DFT results

| Formula | Symmetry | Functional | Single-crystal elastic constant C44 [GPa] | Poisson's ratio from the Hill-averaged bulk and shear moduli |
|---|---|---|---|---|
| SiP4Se7 | P-3m1, No. 164 | rVV10 | 24.22 | 0.256 |